Computed values

[GGA-PBEsol] GeSb4SnTe8, nanosheet: ionization potential = 4.67 eV
[PBE+D3(BJ)] Ge2S3Se5Sn2, nanosheet (remark: doubtful): ionization potential = 6.00 eV